First-principles data

lithium- and tantalum-codoped wurtzite GaN, with 4.17% and 4.17% of cation sites occupied, respectively, zero stress, one Ga44Li2Ta2N48 special quasirandom structure (SQS)
functional: r2SCAN+rVV10
remark: not checked against measurements
static dielectric constant perpendicular to c at fixed strain: 10.00
low-frequency dielectric constant for E ∥ c, clamped cell: 11.36

sodium- and yttrium-codoped wurtzite ZnO, with 16.7% and 16.7% of cation sites occupied, respectively, zero stress, one Zn32Na8Y8O48 special quasirandom structure (SQS)
functional: r2SCAN+rVV10
remark: not checked against measurements
static dielectric constant perpendicular to c at fixed strain: 11.47
low-frequency dielectric constant for E ∥ c, clamped cell: 12.73

wurtzite-type ZnO substituted with sodium on 8.33% of the cation sites and compensating oxygen vacancies on 4.17% of the oxygen sites, zero stress, one Zn44Na4O46 special quasirandom structure (SQS)
functional: HSE
remark: not checked against measurements
static dielectric constant perpendicular to c at fixed strain: 7.86
low-frequency dielectric constant for E ∥ c, clamped cell: 8.61

strontium- and hafnium-codoped wurtzite GaN, with 8.33% and 8.33% of cation sites occupied, respectively, zero stress, one Ga40Sr4Hf4N48 special quasirandom structure (SQS)
functional: r²SCAN
remark: not checked against measurements
static dielectric constant perpendicular to c at fixed strain: 10.79
low-frequency dielectric constant for E ∥ c, clamped cell: 12.65